First-principles data

- LaF3(0001), ligand transfer F* + Zn(C2H5)2 → C2H5* + ZnF(C2H5), which hands C2H5 to a top La atom (originally bonded to 9 F), 1.33 nm² cell: r²SCAN+rVV10 C-La separation in the product between the intended bonding partners 3.60 Å